Simulation summary

Formula, System, Theory, Remark, sum of O atomic spin populations [electrons], sum of Sc atomic spin populations [electrons], sum of Ti atomic spin populations [electrons], sum of Zr atomic spin populations [electrons]
monoclinic zirconia, "Ti_Zr–Sc_Zr, charge 0, spin 1/2, about C1 symmetry", DD-PBE0 on HSE06 geometries, "a lower, rearranged state exists", 1.04, -0.01, 0.00, -0.03